Computed values

ωB97X-D3(BJ) run on gaseous GeCpCl3⁻, doublet, anion of: trichloro(cyclopentadienyl)germane finished: smallest Cl-Ge-Cp angle = 81 degrees, largest Cl-Ge-Cp angle = 110 degrees